Simulation summary

| Formula | Space group | System | Theory | Remark | Electron effective mass [m_e] |
|---|---|---|---|---|---|
| trigonal AlIn$_3$Ga$_4$O$_{12}$ | P$\bar{3}$m1 | - | PBE | - | 0.21 |
| rhombohedral BeZn$_3$S$_3$Se | R3m | - | LDA | - | 0.18 |
| tetragonal CdMgZn$_2$Se$_4$ | P$\bar{4}$2m | - | r2SCAN+D3(BJ) | - | 0.14 |
| orthorhombic Sn$_3$ZnO$_4$ | Pmm2 | - | mBJ | - | 0.55 |
| tetragonal Na$_4$MgTe$_2$BrCl | I4mm | - | LDA | - | 0.36 |
| monoclinic BiSb$_3$S$_6$ | Cm | - | GLLB-SC | - | 0.34 |
| hexagonal KAlGeO$_4$ | P6$_3$ | - | PBE | - | 0.46 |
| Li3PSe4 | I-42m | - | PBE+D4 | doubtful | 1.01 |
| cubic RbCdBr$_3$ | Pm$\bar{3}$m | - | r2SCAN | - | 0.19 |
| monoclinic SnGeSi$_2$O$_8$ | Pm | - | PBEsol+D3(BJ) | - | 0.32 |
| SnSi3CGe3 | Cm | - | BLYP | - | 0.27 |
| Cr$_2$ICl$_2$Br$_3$ | - | 2D slab | r2SCAN | doubtful | 5.23 |
| tetragonal Sr$_2$ZrSnO$_6$ | I4/m | - | PBE | - | 0.49 |
| orthorhombic WSSe | Imm2 | 2D slab, 1-layer-thick film | r2SCAN+rVV10 | - | 0.41 |
| rhombohedral BiSbSe$_2$Te | R3m | - | LDA | - | 0.12 |
| orthorhombic ordered AlAs$_{0.5}$Sb$_{0.5}$ | Pmm2 | - | PBEsol | - | 0.22 |